DFT results

We ran r2SCAN on Li14P2O3N6 (P-3, trigonal) and found that its ⟨q_Bader⟩(Li) is 0.87 e, its ⟨q_Bader⟩(P) is 3.49 e, its ⟨q_Bader⟩(O) is -1.70 e and its ⟨q_Bader⟩(N) is -2.34 e.

When C12H34Cl2N4O2P2Pt (P-1, triclinic) is calculated with r2SCAN+rVV10, the ⟨q_Bader⟩(N) is -1.30 e, the ⟨q_Bader⟩(H) is 0.17 e, the ⟨q_Bader⟩(Pt) is 0.13 e, the ⟨q_Bader⟩(C) is -0.07 e, the ⟨q_Bader⟩(P) is 2.00 e and the ⟨q_Bader⟩(O) is -1.25 e.

We ran r2SCAN on TiV7 (R-3m) and found that its ⟨q_Bader⟩(Ti) is 0.78 e and its ⟨q_Bader⟩(V) is -0.11 e.

We ran r2SCAN on ScPt2B (scandium platinum boride) (P6222, hexagonal) and found that its ⟨q_Bader⟩(Sc) is 1.75 e, its ⟨q_Bader⟩(Pt) is -1.08 e and its ⟨q_Bader⟩(B) is 0.42 e.

We ran r2SCAN on Na3OsN2 (sodium osmium nitride) (P21/c, monoclinic) and found that its ⟨q_Bader⟩(Na) is 0.83 e, its ⟨q_Bader⟩(Os) is 0.32 e and its ⟨q_Bader⟩(N) is -1.41 e.

We ran r2SCAN on LaZn intermetallic (Pmma, orthorhombic) and found that its ⟨q_Bader⟩(La) is 1.09 e and its ⟨q_Bader⟩(Zn) is -1.09 e.

When CaNi3ZnC (calcium nickel zinc carbide) (P6/mmm, hexagonal) is calculated with r2SCAN, the ⟨q_Bader⟩(Ca) is 1.34 e, the ⟨q_Bader⟩(Ni) is -0.08 e, the ⟨q_Bader⟩(Zn) is -0.10 e and the ⟨q_Bader⟩(C) is -1.01 e.

When LaSc(PO4)2 (P-3m1, trigonal) is calculated with r2SCAN, the ⟨q_Bader⟩(La) is 2.31 e, the ⟨q_Bader⟩(Sc) is 2.22 e, the ⟨q_Bader⟩(P) is 3.90 e and the ⟨q_Bader⟩(O) is -1.54 e.

When Mg3Ga12Sn intermetallic (P4/mmm, tetragonal) is calculated with r2SCAN, the ⟨q_Bader⟩(Mg) is 1.58 e, the ⟨q_Bader⟩(Ga) is -0.40 e and the ⟨q_Bader⟩(Sn) is 0.10 e.

We ran r2SCAN+U on NaLiCrCl6 (P312) and found that its ⟨q_Bader⟩(Na) is 0.89 e, its ⟨q_Bader⟩(Li) is 0.91 e, its ⟨q_Bader⟩(Cr) is 1.72 e and its ⟨q_Bader⟩(Cl) is -0.59 e.

We ran r2SCAN on Mg4AuBi (P4/mmm) and found that its ⟨q_Bader⟩(Mg) is 1.48 e, its ⟨q_Bader⟩(Au) is -3.52 e and its ⟨q_Bader⟩(Bi) is -2.41 e.

We ran r2SCAN on Ca2MnAs2 (calcium manganese arsenide) (Ibam, orthorhombic) and found that its ⟨q_Bader⟩(Ca) is 1.43 e, its ⟨q_Bader⟩(Mn) is 0.66 e and its ⟨q_Bader⟩(As) is -1.76 e.

We ran r2SCAN+rVV10 on Zn2NpI8 (C2/m) and found that its ⟨q_Bader⟩(Zn) is 0.79 e, its ⟨q_Bader⟩(Np) is 1.89 e and its ⟨q_Bader⟩(I) is -0.43 e.

We ran r2SCAN+U on CrV2O6 (chromium vanadium oxide) (Pc, monoclinic) and found that its ⟨q_Bader⟩(Cr) is 1.94 e, its ⟨q_Bader⟩(V) is 2.29 e and its ⟨q_Bader⟩(O) is -1.09 e.

When cesium ferrate (Cs2FeO4) (Pnma, orthorhombic) is calculated with r2SCAN+U, the ⟨q_Bader⟩(Cs) is 0.90 e, the ⟨q_Bader⟩(Fe) is 1.86 e and the ⟨q_Bader⟩(O) is -0.91 e.

When SrCa2Pd2 (P4/mbm) is calculated with r2SCAN, the ⟨q_Bader⟩(Sr) is 0.88 e, the ⟨q_Bader⟩(Ca) is 1.29 e and the ⟨q_Bader⟩(Pd) is -1.74 e.